Within r2SCAN with HSE06 band edges, VPt3/β-Ga2O3(010) (remark: this method failed its lab check) is found to have an electron barrier of 0.43 eV and a hole barrier of 3.75 eV.